We ran rev-vdW-DF2 with spin-orbit coupling on single-layer ZrS$_2$ stacked on polar single-layer In$_2$Te$_3$ with the α-In$_2$Se$_3$ structure (change from polarization away from ZrS$_2$ to polarization toward it, 2×2 on √3×√3R30°, polar layer strained) (remark: not checked against measurements; rough, as the gap is nearly or fully closed) and found that its atom-averaged electrostatic potential shift, ZrS$_2$ minus polar layer is 0.279 V.